## zirconium adatom on tungsten (211)
transition-state theory on RPBE with PBEsol's prefactor results
remark: the same calculation in r2SCAN+rVV10 missed its lab check on barriers
k<sub>hop</sub> per path along the easiest direction (T = 25 °C): 2900 s⁻¹
k<sub>hop</sub> per path along the easiest direction (T = 100 °C): 190000 s⁻¹
k<sub>hop</sub> per path along the easiest direction (T = 250 °C): 2.1e+07 s⁻¹
k<sub>hop</sub> per path along the easiest direction (T = 400 °C): 2.9e+08 s⁻¹

## a single Zr adatom on Pd(100)
transition-state theory on PBEsol results
remark: the same calculation in r2SCAN+rVV10 missed its lab check on barriers
k<sub>hop</sub> per path along the easiest direction (T = 25 °C): 1.3e-09 s⁻¹
k<sub>hop</sub> per path along the easiest direction (T = 100 °C): 2.6e-05 s⁻¹
k<sub>hop</sub> per path along the easiest direction (T = 250 °C): 2.0 s⁻¹
k<sub>hop</sub> per path along the easiest direction (T = 400 °C): 1000 s⁻¹

## single Ru adatom on Cu(111) with 0.25 ML Co substituted into the top layer
transition-state theory on r2SCAN+rVV10 with PBEsol's prefactor results
remark: not checked against measurements; the added element's arrangement is assumed
k<sub>hop</sub> per path along the easiest direction (T = 25 °C): 5500 s⁻¹
k<sub>hop</sub> per path along the easiest direction (T = 100 °C): 270000 s⁻¹
k<sub>hop</sub> per path along the easiest direction (T = 250 °C): 2.3e+07 s⁻¹
k<sub>hop</sub> per path along the easiest direction (T = 400 °C): 2.7e+08 s⁻¹

## a single Fe adatom on monolayer h-BN
transition-state theory on r2SCAN+rVV10 results
remark: this method missed its lab check on barriers; only a scale, as the barrier is under 3 kT
k<sub>hop</sub> per path along the easiest direction (T = 25 °C): 8.6e+11 s⁻¹
k<sub>hop</sub> per path along the easiest direction (T = 100 °C): 9.7e+11 s⁻¹
k<sub>hop</sub> per path along the easiest direction (T = 250 °C): 1.1e+12 s⁻¹
k<sub>hop</sub> per path along the easiest direction (T = 400 °C): 1.2e+12 s⁻¹

## a single Mn adatom on Ti(0001) under 3% of biaxial compression
transition-state theory on RPBE with PBEsol's prefactor results
remark: not checked against measurements; the adatom is metastable, as it's lower once it enters or rearranges the surface; probably depends on the cell's size; functionals disagree on its spin; the clean slab's structure differs between functionals; only a scale, as the barrier is under 3 kT
k<sub>hop</sub> per path along the easiest direction (T = 25 °C): 4e+12 s⁻¹
k<sub>hop</sub> per path along the easiest direction (T = 100 °C): 4.3e+12 s⁻¹
k<sub>hop</sub> per path along the easiest direction (T = 250 °C): 4.6e+12 s⁻¹
k<sub>hop</sub> per path along the easiest direction (T = 400 °C): 4.9e+12 s⁻¹

## a single Bi adatom on Al(110)
transition-state theory on RPBE with r2SCAN+rVV10's prefactor results
remark: the same calculation in r2SCAN+rVV10 missed its lab check on barriers
k<sub>hop</sub> per path along the easiest direction (T = 25 °C): 190 s⁻¹
k<sub>hop</sub> per path along the easiest direction (T = 100 °C): 17000 s⁻¹
k<sub>hop</sub> per path along the easiest direction (T = 250 °C): 2.9e+06 s⁻¹
k<sub>hop</sub> per path along the easiest direction (T = 400 °C): 5e+07 s⁻¹

## individual V atom on the (0001) surface of Hf
transition-state theory on r2SCAN+rVV10 with PBEsol's prefactor results
remark: this method missed its lab check on barriers; the slab's magnetism may be an artefact
k<sub>hop</sub> per path along the easiest direction (T = 25 °C): 4.3e+10 s⁻¹

## zinc adatom on ruthenium (0001)
transition-state theory on r2SCAN+rVV10 results
remark: this method missed its lab check on barriers; the program warned about an electronic state
k<sub>hop</sub> per path along the easiest direction (T = 25 °C): 3.8e+10 s⁻¹
k<sub>hop</sub> per path along the easiest direction (T = 100 °C): 8.3e+10 s⁻¹

## single Au atom adsorbed on Mo(110) at a biaxial strain of −1.5%
transition-state theory on PBEsol with r2SCAN+rVV10's prefactor results
remark: not checked against measurements
k<sub>hop</sub> per path along the easiest direction (T = 25 °C): 5.9e+07 s⁻¹
k<sub>hop</sub> per path along the easiest direction (T = 100 °C): 3.7e+08 s⁻¹
k<sub>hop</sub> per path along the easiest direction (T = 250 °C): 3e+09 s⁻¹
k<sub>hop</sub> per path along the easiest direction (T = 400 °C): 9.7e+09 s⁻¹

## single Sn adatom on 1L-MoSe<sub>2</sub>
transition-state theory on rev-vdW-DF2 with r2SCAN+rVV10's prefactor results
remark: the same calculation in r2SCAN+rVV10 missed its lab check on barriers; only a scale, as the barrier is under 3 kT
k<sub>hop</sub> per path along the easiest direction (T = 400 °C): 1.7e+10 s⁻¹

## hydrogen adatom on iridium (100)
transition-state theory on r2SCAN+rVV10 results
remark: this method missed its lab check on barriers
k<sub>hop</sub> per path along the easiest direction (T = 25 °C): 1.3e+11 s⁻¹
k<sub>hop</sub> per path along the easiest direction (T = 100 °C): 3.5e+11 s⁻¹

## manganese adatom on platinum (100)
transition-state theory on PBEsol with r2SCAN+rVV10's prefactor results
remark: the same calculation in r2SCAN+rVV10 missed its lab check on barriers
k<sub>hop</sub> per path along the easiest direction (T = 25 °C): 0.00016 s⁻¹
k<sub>hop</sub> per path along the easiest direction (T = 100 °C): 0.32 s⁻¹
k<sub>hop</sub> per path along the easiest direction (T = 250 °C): 1800 s⁻¹
k<sub>hop</sub> per path along the easiest direction (T = 400 °C): 220000 s⁻¹

## adsorbed Mo monomer on a pseudomorphic Ti double layer on Ta(110)
transition-state theory on r2SCAN+rVV10 with PBEsol's prefactor results
remark: not checked against measurements; the added element's arrangement is assumed
k<sub>hop</sub> per path along the easiest direction (T = 25 °C): 1.3e+10 s⁻¹
k<sub>hop</sub> per path along the easiest direction (T = 100 °C): 4.1e+10 s⁻¹
k<sub>hop</sub> per path along the easiest direction (T = 250 °C): 1.6e+11 s⁻¹

## single Mg adatom on 1L-WSe<sub>2</sub>
transition-state theory on PBEsol with r2SCAN+rVV10's prefactor results
remark: the same calculation in r2SCAN+rVV10 missed its lab check on barriers; only a scale, as the barrier is under 3 kT
k<sub>hop</sub> per path along the easiest direction (T = 25 °C): 3.1e+11 s⁻¹
k<sub>hop</sub> per path along the easiest direction (T = 100 °C): 5.1e+11 s⁻¹
k<sub>hop</sub> per path along the easiest direction (T = 250 °C): 9.1e+11 s⁻¹
k<sub>hop</sub> per path along the easiest direction (T = 400 °C): 1.3e+12 s⁻¹

## a single Si adatom on bare TiC(100)
transition-state theory on RPBE with r2SCAN+rVV10's prefactor results
remark: the same calculation in r2SCAN+rVV10 missed its lab check on barriers
k<sub>hop</sub> per path along the easiest direction (T = 25 °C): 1.9e+09 s⁻¹
k<sub>hop</sub> per path along the easiest direction (T = 100 °C): 7.7e+09 s⁻¹
k<sub>hop</sub> per path along the easiest direction (T = 250 °C): 3.9e+10 s⁻¹
k<sub>hop</sub> per path along the easiest direction (T = 400 °C): 9.7e+10 s⁻¹

## sulfur adatom on gold (100)
transition-state theory on PBEsol with r2SCAN+rVV10's prefactor results
remark: the same calculation in r2SCAN+rVV10 missed its lab check on barriers
k<sub>hop</sub> per path along the easiest direction (T = 25 °C): 4300 s⁻¹
k<sub>hop</sub> per path along the easiest direction (T = 100 °C): 240000 s⁻¹
k<sub>hop</sub> per path along the easiest direction (T = 250 °C): 2.3e+07 s⁻¹
k<sub>hop</sub> per path along the easiest direction (T = 400 °C): 2.8e+08 s⁻¹

## Ag adatom on bare MgO(100)
transition-state theory on HSE06//r2SCAN+rVV10 with r2SCAN+rVV10's prefactor results
remark: the same calculation in r2SCAN+rVV10 missed its lab check on barriers; only a scale, as the barrier is under 3 kT
k<sub>hop</sub> per path along the easiest direction (T = 400 °C): 5.7e+10 s⁻¹

## a single Ir adatom on monolayer 1T-HfS2
transition-state theory on HSE06//r2SCAN+rVV10 results
remark: the same calculation in r2SCAN+rVV10 missed its lab check on barriers; the prefactor is assumed, and may be tenfold off
k<sub>hop</sub> per path along the easiest direction (T = 25 °C): 58000 s⁻¹
k<sub>hop</sub> per path along the easiest direction (T = 100 °C): 3e+06 s⁻¹
k<sub>hop</sub> per path along the easiest direction (T = 250 °C): 2.9e+08 s⁻¹
k<sub>hop</sub> per path along the easiest direction (T = 400 °C): 3.9e+09 s⁻¹

## Si/1T-HfSe<sub>2</sub> monolayer (single adatom)
transition-state theory on PBEsol with r2SCAN+rVV10's prefactor results
remark: the same calculation in r2SCAN+rVV10 missed its lab check on barriers
k<sub>hop</sub> per path along the easiest direction (T = 25 °C): 350 s⁻¹
k<sub>hop</sub> per path along the easiest direction (T = 100 °C): 39000 s⁻¹
k<sub>hop</sub> per path along the easiest direction (T = 250 °C): 8.6e+06 s⁻¹
k<sub>hop</sub> per path along the easiest direction (T = 400 °C): 1.7e+08 s⁻¹

## single Cr adatom on bare CoSi2(111), ending in a Si-Co-Si trilayer
transition-state theory on r2SCAN+rVV10 results
remark: this method missed its lab check on barriers; functionals disagree on its spin
k<sub>hop</sub> per path along the easiest direction (T = 25 °C): 2.3e-07 s⁻¹
k<sub>hop</sub> per path along the easiest direction (T = 100 °C): 0.0020 s⁻¹
k<sub>hop</sub> per path along the easiest direction (T = 250 °C): 60 s⁻¹
k<sub>hop</sub> per path along the easiest direction (T = 400 °C): 18000 s⁻¹

## cobalt adatom on rhenium (0001)
transition-state theory on RPBE with r2SCAN+rVV10's prefactor results
remark: the same calculation in r2SCAN+rVV10 missed its lab check on barriers
k<sub>hop</sub> per path along the easiest direction (T = 25 °C): 1.3e+08 s⁻¹
k<sub>hop</sub> per path along the easiest direction (T = 100 °C): 9.5e+08 s⁻¹
k<sub>hop</sub> per path along the easiest direction (T = 250 °C): 9.6e+09 s⁻¹
k<sub>hop</sub> per path along the easiest direction (T = 400 °C): 3.4e+10 s⁻¹

## a single Na adatom on bare anatase TiO2(101)
transition-state theory on PBEsol with r2SCAN+rVV10's prefactor results
remark: the same calculation in r2SCAN+rVV10 missed its lab check on barriers
k<sub>hop</sub> per path along the easiest direction (T = 25 °C): 660 s⁻¹
k<sub>hop</sub> per path along the easiest direction (T = 100 °C): 60000 s⁻¹
k<sub>hop</sub> per path along the easiest direction (T = 250 °C): 1e+07 s⁻¹
k<sub>hop</sub> per path along the easiest direction (T = 400 °C): 1.8e+08 s⁻¹

## a single Sb adatom on θ-TaN(0001), with a full layer of NH in the places of the next N
transition-state theory on r2SCAN+rVV10 with rev-vdW-DF2's prefactor results
remark: this method missed its lab check on barriers; the program warned about an electronic state; the slab's magnetism may be an artefact; an idealized termination
k<sub>hop</sub> per path along the easiest direction (T = 25 °C): 2.6e+07 s⁻¹
k<sub>hop</sub> per path along the easiest direction (T = 100 °C): 2.5e+08 s⁻¹
k<sub>hop</sub> per path along the easiest direction (T = 250 °C): 3.2e+09 s⁻¹
k<sub>hop</sub> per path along the easiest direction (T = 400 °C): 1.3e+10 s⁻¹

## Y/1T-SnS<sub>2</sub> monolayer (single adatom)
transition-state theory on PBEsol results
remark: the same calculation in r2SCAN+rVV10 missed its lab check on barriers; the prefactor is assumed, and may be tenfold off
k<sub>hop</sub> per path along the easiest direction (T = 25 °C): 2.1e-05 s⁻¹
k<sub>hop</sub> per path along the easiest direction (T = 100 °C): 0.087 s⁻¹
k<sub>hop</sub> per path along the easiest direction (T = 250 °C): 1200 s⁻¹
k<sub>hop</sub> per path along the easiest direction (T = 400 °C): 260000 s⁻¹